Computed values

r2SCAN gives Mg3RuRh2Ga3 in P-62m, No. 189 a mean Bader effective charge QB of Mg of 1.59 e, a mean Bader effective charge QB of Ru of -1.20 e, a mean Bader effective charge QB of Rh of -1.70 e and a mean Bader effective charge QB of Ga of -0.06 e.

r2SCAN predicts that La6RuIr2 in P21/c, No. 14 has a mean Bader effective charge QB of La of 0.99 e, a mean Bader effective charge QB of Ru of -1.75 e and a mean Bader effective charge QB of Ir of -2.10 e.

r2SCAN predicts that NaTl2Rh3O8 in R3m, No. 160 has a mean Bader effective charge QB of Na of 0.88 e, a mean Bader effective charge QB of Tl of 1.32 e, a mean Bader effective charge QB of Rh of 1.44 e and a mean Bader effective charge QB of O of -0.98 e.

r2SCAN predicts that ScPd5P in P4/mmm, No. 123 has a mean Bader effective charge QB of Sc of 1.68 e, a mean Bader effective charge QB of Pd of -0.34 e and a mean Bader effective charge QB of P of 0.01 e.

r2SCAN predicts that face-centered cubic Th has a mean Bader effective charge QB of Th of 0.00 e.

r2SCAN gives YbPtO3 in Cmcm, No. 63 a mean Bader effective charge QB of Yb of 1.95 e, a mean Bader effective charge QB of Pt of 1.32 e and a mean Bader effective charge QB of O of -1.09 e.

r2SCAN predicts that Ba2LaAg in P4mm, No. 99 has a mean Bader effective charge QB of Ba of 0.54 e, a mean Bader effective charge QB of La of 0.47 e and a mean Bader effective charge QB of Ag of -1.55 e.

r2SCAN predicts that CaWO4 in I41/amd, No. 141 has a mean Bader effective charge QB of Ca of 1.67 e, a mean Bader effective charge QB of W of 2.92 e and a mean Bader effective charge QB of O of -1.15 e.

r2SCAN+rVV10 gives C11H15BF2 in P-1, No. 2 a mean Bader effective charge QB of C of -0.09 e, a mean Bader effective charge QB of H of 0.03 e, a mean Bader effective charge QB of B of 2.33 e and a mean Bader effective charge QB of F of -0.86 e.

r2SCAN gives Ni2Cu13 in P-1 a mean Bader effective charge QB of Ni of -0.08 e and a mean Bader effective charge QB of Cu of 0.01 e.

r2SCAN+rVV10 predicts that TlGeCl3 in P21/m, No. 11 has a mean Bader effective charge QB of Tl of 0.77 e, a mean Bader effective charge QB of Ge of 1.11 e and a mean Bader effective charge QB of Cl of -0.63 e.

r2SCAN+rVV10 predicts that GeTe2 in Fdd2, No. 43 has a mean Bader effective charge QB of Ge of 0.42 e and a mean Bader effective charge QB of Te of -0.21 e.

r2SCAN predicts that Pd2Sn8Sb in P1 has a mean Bader effective charge QB of Pd of -0.71 e, a mean Bader effective charge QB of Sn of 0.22 e and a mean Bader effective charge QB of Sb of -0.30 e.

r2SCAN predicts that NaLiZnP2O7 in C2221, No. 20 has a mean Bader effective charge QB of Na of 0.91 e, a mean Bader effective charge QB of Li of 0.90 e, a mean Bader effective charge QB of Zn of 1.40 e, a mean Bader effective charge QB of P of 3.86 e and a mean Bader effective charge QB of O of -1.56 e.

r2SCAN predicts that Ti5Ta2Al2 in C2/m, No. 12 has a mean Bader effective charge QB of Ti of 0.72 e, a mean Bader effective charge QB of Ta of -1.04 e and a mean Bader effective charge QB of Al of -0.76 e.

r2SCAN predicts that LaPtAl2Ge in I4mm has a mean Bader effective charge QB of La of 1.52 e, a mean Bader effective charge QB of Pt of -3.28 e, a mean Bader effective charge QB of Al of 1.65 e and a mean Bader effective charge QB of Ge of -1.54 e.

r2SCAN+rVV10 gives K2CaZn2Se4 in C2/m, No. 12 a mean Bader effective charge QB of K of 0.82 e, a mean Bader effective charge QB of Ca of 1.48 e, a mean Bader effective charge QB of Zn of 0.76 e and a mean Bader effective charge QB of Se of -1.16 e.

r2SCAN gives TiTaW2 in F-43m a mean Bader effective charge QB of Ti of 1.15 e, a mean Bader effective charge QB of Ta of 0.37 e and a mean Bader effective charge QB of W of -0.76 e.

r2SCAN predicts that CaNi5Si2 in Immm, No. 71 has a mean Bader effective charge QB of Ca of 1.36 e, a mean Bader effective charge QB of Ni of -0.39 e and a mean Bader effective charge QB of Si of 0.28 e.

r2SCAN gives K2PdHgH6 in Fm-3m a mean Bader effective charge QB of K of 0.83 e, a mean Bader effective charge QB of Pd of 0.09 e, a mean Bader effective charge QB of Hg of -0.07 e and a mean Bader effective charge QB of H of -0.28 e.

r2SCAN+U predicts that Ba2SrY2Cu2PtO10 in C2/m, No. 12 has a mean Bader effective charge QB of Ba of 1.58 e, a mean Bader effective charge QB of Sr of 1.63 e, a mean Bader effective charge QB of Y of 2.20 e, a mean Bader effective charge QB of Cu of 1.05 e, a mean Bader effective charge QB of Pt of 1.44 e and a mean Bader effective charge QB of O of -1.27 e.

r2SCAN+rVV10 gives C12H20O4 in P21 a mean Bader effective charge QB of C of 0.29 e, a mean Bader effective charge QB of H of 0.05 e and a mean Bader effective charge QB of O of -1.14 e.

r2SCAN+rVV10 gives C20H14O2 in P-1 a mean Bader effective charge QB of C of 0.07 e, a mean Bader effective charge QB of H of 0.07 e and a mean Bader effective charge QB of O of -1.18 e.

r2SCAN+rVV10 gives Gd2I5 in P21/m, No. 11 a mean Bader effective charge QB of Gd of 1.66 e and a mean Bader effective charge QB of I of -0.67 e.